Crystal  Space group  System  Theory  Result
Au3F8  P21/c  -  r²SCAN+rVV10  one-dimensional rms displacement of Au atoms at 0 K 0.036 Å; one-dimensional rms displacement of F atoms at 0 K 0.067 Å
MgHgS2  Cm  at T = 300 K  DFT-r2SCAN  median group velocity of heat-carrying phonons along the direction of lowest thermal conductivity 1.3 km s⁻¹; median phonon lifetime (heat-carrying modes, minimum-κ direction) 22 ps